{"formula": "trigonal Ni-Bi compound Ni3Bi2", "sg": "P-3m1, no. 164", "xc": "r2SCAN+rVV10", "N_3d(EF) of Ni in states/(eV·Ni atom)": 0.92, "N_6s(EF) of Bi in states/(eV·Bi atom)": 0.032, "N_6p(EF) of Bi in states/(eV·Bi atom)": 0.54}
{"formula": "tetragonal scandium platinum silicide (ScPt2Si2)", "sg": "P4/nmm, no. 129", "xc": "DFT (r2SCAN)", "average QTAIM atomic volume of Sc [Å3]": 11.3, "average QTAIM atomic volume of Pt [Å3]": 23.4, "average QTAIM atomic volume of Si [Å3]": 11.3}